Computed values

| formula | system | theory | remark | vertical charge transition level above the VBM of amorphous La<sub>2</sub>O<sub>3</sub> (charge -1 → 0) [eV] | Franck-Condon relaxation energy in charge state 0 after the vertical transition from -1 [eV] | configuration-coordinate difference ΔQ between the 0 and -1 charge states [amu^½ Å] |
|---|---|---|---|---|---|---|
| interstitial O near the interface of amorphous La2O3 on amorphous SiO2 | 3.2 Å into the amorphous La2O3 from interface 1, bonded to 4 La + 1 O at charge +2, bonded to 4 La at charge -2 | DFT-HSE06 | one site in one model; a metastable level; includes a wider rearrangement of the stack; the defect moves or rebonds away from this site; not converged with the cell's size; its depth differs with its charge; this method missed its lab check; includes rebonding | -0.22 | 2.23 | 32.1 |